DFT results

## ZnIr2Ni (Cm, #8)
DFT-r2SCAN results
occupation n_3d per Ni atom: 8.9
normalized first moment of the occupied Ni 3d projected density of states about E_F: -1.77 eV
occupation n_5d per Ir atom: 8.1
normalized first moment of the occupied Ir 5d projected density of states about E_F: -3.55 eV
occupation n_3d per Zn atom: 10
normalized first moment of the occupied Zn 3d projected density of states about E_F: -7.40 eV

## Y4Mg3Pd (P4/mmm)
DFT-r2SCAN results
K_0: 51 GPa

## nickel antimony sulfide (Pmn2_1, #31)
DFT-HSE06 results
computed energy gap for one spin direction: 0.88 eV

## Zn2Sr2Si (C2/m, #12)
DFT-r2SCAN results
average Bader volume per Sr atom: 21.7 Å³
average Bader volume per Zn atom: 28.9 Å³
average Bader volume per Si atom: 32.0 Å³

## Zn5Ag4Sc2 (Fmmm, #69)
DFT-r2SCAN results
spectral width of the hyperbolic regime: 0.00 eV
mean imaginary part of the interband dielectric function from 800 to 2500 nm: 42

## C6H2Cl2INO2 (Pnma)
r2SCAN+rVV10 results
occupation n_2p per C atom: 2.6
occupied C 2p band centre relative to the VBM: -5.10 eV
occupation n_1s per H atom: 0.6
occupied H 1s band centre relative to the VBM: -5.98 eV
occupation n_2p per O atom: 4.3
occupied O 2p band centre relative to the VBM: -4.10 eV

## Rh2Co2Zr7 (Imm2, #44)
DFT-r2SCAN results
⟨q_Bader⟩(Zr): 1.10 e
⟨q_Bader⟩(Co): -1.97 e
⟨q_Bader⟩(Rh): -1.88 e

## Li10N3At (P-6m2, #187)
DFT-r2SCAN results
electron effective mass in the ab plane: 0.40 m0
electron effective mass along c: 0.35 m0

## ScEuO3 (Pnma, #62)
r2SCAN shifted to the HSE06 gap results
refractive index along the a axis at 589 nm: 2.13
refractive index at 589 nm for light polarized along b: 2.20
n_c(589 nm): 2.17

## GaEu3P3 (Cmce, #64)
r2SCAN+rVV10 results
(ρλ)_max (worst transport axis): 115 ×10⁻¹⁶ Ω m²
spin polarisation of the current: 48 %

## SnTlRbTe2 (C2/m, #12)
r2SCAN+rVV10 results
computed smallest direct gap including spin–orbit coupling (SOC): 0.19 eV

## C5H6N2 (P212121)
r2SCAN+rVV10 shifted to the HSE06 gap results
long-wavelength refractive index: 1.81
clamped-ion dielectric permittivity ε(∞): 3.28
589 nm refractive index: 1.86
birefringence Δn at long wavelengths: 0.327
Δn(589 nm): 0.374
Abbe number V_d: 21

## Al2Co2Ge (P-3m1, #164)
DFT-r2SCAN results
λ at the reflectance dip: 470 nm
reflectivity at the bottom of the spectral dip: 33 %

## VMn2Zn (P4/mmm)
DFT-r2SCAN results
electric field gradient V_zz at V: 2.18 ×10²¹ V/m²
(V_xx − V_yy)/V_zz at the V site: 0.00
magnitude of the V quadrupole coupling constant: 2.75 MHz
highest V NQR frequency: 0.588 MHz
electric field gradient V_zz at Mn: -1.92 ×10²¹ V/m²
(V_xx − V_yy)/V_zz at the Mn site: 0.00

## RuDyB2 (Pnma, #62)
DFT-r2SCAN results
E_f: -0.7 eV per atom

## Ga2CuPd4La (R-3m, #166)
DFT-r2SCAN results
single-crystal elastic constant C11: 180 GPa
single-crystal elastic constant C12: 119 GPa
single-crystal elastic constant C13: 76.9 GPa
single-crystal elastic constant C33: 156 GPa
single-crystal elastic constant C44: 20.2 GPa
single-crystal elastic constant C14: -14.1 GPa